r2SCAN+rVV10 predicts that a bilayer of α-In2Se3-type Ga2Se3 (fourfold side down) with its upper layer shifted 5/12 of the cell's long diagonal from AbBcA AcCbA stacking (sites lettered from the bottom, anions in capitals, AbBcA BaAcB is at 1/3) (remark: not checked against measurements) has an energy relative to AbBcA BaAcB stacking of 8.24 meV per unit cell, a vertical distance between the nearest atomic planes of adjacent layers of 3.311 Å and an electrostatic potential jump from the vacuum below to the vacuum above of -2472.1 mV. r2SCAN+rVV10 predicts that a bilayer of α-In2Se3-type Ga2S3 (fourfold side down) with its upper layer shifted 5/6 of the cell's long diagonal from AbBcA AcCbA stacking (sites lettered from the bottom, anions in capitals, AbBcA BaAcB is at 1/3) (remark: not checked against measurements) has an energy relative to AbBcA BaAcB stacking of 41.62 meV per unit cell, a vertical distance between the nearest atomic planes of adjacent layers of 3.458 Å and an electrostatic potential jump from the vacuum below to the vacuum above of -3129.1 mV. DFT-LDA predicts that a bilayer of α-In2Se3 (fourfold side down) midway between AbBcA BaAcB and AbBcA CbBaC stacking (stacking written from the bottom layer up, anion sites capitalized) (remark: not checked against measurements; rough, as the gap is nearly or fully closed; a layer's own planes slip at some shifts, so it may keep its form only by symmetry) has an energy relative to AbBcA BaAcB stacking of 22.45 meV per unit cell, a vertical distance between the nearest atomic planes of adjacent layers of 2.994 Å and an electrostatic potential jump from the vacuum below to the vacuum above of -2057.5 mV.